HSE06 gives Al on Hf's site in monoclinic HfO2 (space group P21/c) (charge 0, spin 1/2, about C1 symmetry) (remark: a lower, rearranged state exists) a total spin population on the Al atoms of -0.01 electrons, a total spin population on the Hf atoms of -0.02 electrons and a total spin population on the O atoms of 1.03 electrons.